compound	space group	case	theory	remark	result	experiment
Cd<sub>4</sub>Hg<sub>3</sub>Te<sub>7</sub>	Imm2, orthorhombic	neutral Te<sub>Hg</sub> (site 2 of 3), 28 atoms per supercell, pure elements as reference	HSE	doubtful: it includes the strain energy of another functional's geometry	ΔE<sub>f</sub> 1.9 eV	-
M-type YTaO<sub>4</sub>	-	Ru<sub>Ta</sub>, site fraction 1/4	r2SCAN+D3(BJ)	-	total magnetization of the cell 3 Bohr magnetons; largest atomic spin magnetic moment 1.626 Bohr magnetons	-
Ca2Mg2Ag3Au5In4	Cm	-	PET-OMat-S (machine-learned potential)	-	shear modulus (VRH average) 15.45 GPa; aggregate Young's modulus Y (VRH) 42.60 GPa; highest zone-center phonon frequency of the computed cell 247.1 1/cm; ν<sub>H</sub> 0.379; polycrystalline longitudinal elastic wave velocity v<sub>l</sub> 2.899 km s⁻¹; S-wave velocity of the polycrystalline material 1.281 km s⁻¹	-
HfZrCS	P-6m2	F substituting for S (next to 6 Hf), 1 in 8	GGA-PBEsol	-	mean density of states in a window of roughly ±0.4 eV centred on E<sub>F</sub> 0.276 states/eV per atom	-
(111)-oriented antifluorite Mg<sub>2</sub>C surface	-	film thickness 9.4 Å	GW (G0W0@r2SCAN)	-	calculated band gap 1.5 eV	-
SrYCuSeTe<sub>2</sub>	Cmcm, orthorhombic	I<sub>Te</sub>, site fraction 1/12	GGA-PBEsol	-	calculated largest gap near E<sub>F</sub> 0.489 eV; calculated E<sub>gap</sub> (HOMO-LUMO) 0.000 eV	-
CaNi<sub>4</sub>Sb<sub>2</sub>	I4/mcm, tetragonal	-	r2SCAN+rVV10	-	atomic volume 16 Å³/atom	-
NbCo<sub>5</sub>	F-43m, cubic	Ta<sub>Nb</sub>, site fraction 1/4	TM	-	mean density of states in a window of roughly ±0.4 eV centred on E<sub>F</sub> 1.319 states/eV per atom; DOS spin polarization near E<sub>F</sub> -61.17 %; total magnetization of the cell 25.52 Bohr magnetons; largest atomic spin magnetic moment 1.608 Bohr magnetons	-
(100)-oriented Ti<sub>2</sub>RuNiGe<sub>2</sub> surface	Pmn2<sub>1</sub>, orthorhombic	film thickness 3.8 Å	PET-OMat-S (machine-learned potential)	-	surface formation energy 1.7 J m⁻²	-
TaTe2	-	V substituting for Ta in a sheet, 1 in 12	r²SCAN	doubtful: the moment doesn't fit the electron count, so bands are partly filled on this k-mesh	total magnetization of the cell 11.52 Bohr magnetons; largest atomic spin magnetic moment 1.966 Bohr magnetons	-
1T-HfS<sub>2</sub>	P-3m1, trigonal	Ir<sub>Hf</sub>, site fraction 1/9	LDA	doubtful	total magnetization of the cell 0.006 Bohr magnetons; largest atomic spin magnetic moment 0.000 Bohr magnetons	-
(101)-oriented Mn<sub>3</sub>Fe<sub>4</sub> surface	I4/mmm, tetragonal	film thickness 8.2 Å	r²SCAN	doubtful: the cells may differ in a second way, such as a distortion that only some of them made, so their differences needn't come from the stated change	total magnetic moment per atom 3.3 Bohr magnetons per atom	-
La5TlS4	I4/m	-	PET-MAD-S 1.6 (machine-learned potential)	-	elastic stiffness coefficient c<sub>44</sub> 22.85 GPa; highest zone-center phonon frequency of the computed cell 236.1 1/cm; ν<sub>H</sub> 0.297; polycrystalline longitudinal elastic wave velocity v<sub>l</sub> 4.388 km s⁻¹; S-wave velocity of the polycrystalline material 2.356 km s⁻¹; Debye temperature derived from elastic moduli 259.8 K	-
LiNbO3-type MgTiO<sub>3</sub>	R3c, rhombohedral	Pd<sub>Ti</sub>, site fraction 1/8	r2SCANh	-	calculated largest gap near E<sub>F</sub> 3.033 eV; calculated E<sub>gap</sub> (HOMO-LUMO) 3.033 eV	undoped MgTiO3 (geikielite, R-3): band gap 3.7 eV
CdHgSeTe	P3m1, trigonal	Sb<sub>Se</sub> (site 1 of 3), site fraction 1/9	WC	doubtful: it includes the strain energy of another functional's geometry	substitution energy E<sub>sub</sub> 1.4 eV	-
CrGa<sub>4</sub>	R-3m, rhombohedral	W<sub>Cr</sub>, site fraction 1/5	HSE	-	mean density of states in a window of roughly ±0.4 eV centred on E<sub>F</sub> 0.115 states/eV per atom	-